| crystal | case | method | remark | Ru 3d5/2 binding energy (referenced to the Fermi level, calibrated to one measured line) [eV] | Ru 3d5/2 BE shift from the substrate signal [eV] |
|---|---|---|---|---|---|
| Ru(0001), with a quarter layer of O in hcp hollows (2×2) | surface Ru atom (bonded to 9 Ru, and to Br and Hf of the adsorbate; 1.2 Å below the adsorbate-free surface's top heavy atom; one of 2 alike) beside intact adsorbed HfBr4, coverage 0.99 per nm² | RPBE ΔSCF on r2SCAN+rVV10 geometries | its lab check passed, but had no case like this; partly dissociated, with a bond stretched by over 18%; a bond of the surface opens | 279.79 | -0.21 |